Computed values

1. monoclinic Sn<sub>5</sub>GeSi<sub>3</sub>C<sub>3</sub> [Cm, no. 8], (010) plane strained biaxially by +2%, remaining dimensions unchanged: GGA-PBEsol (remark: without LO-TO splitting) highest zone-center phonon frequency 542 cm⁻¹
2. rhombohedral ZrPdSi<sub>2</sub> [R-3m, no. 166]: GGA-PBEsol elastic Debye temperature 389.7 K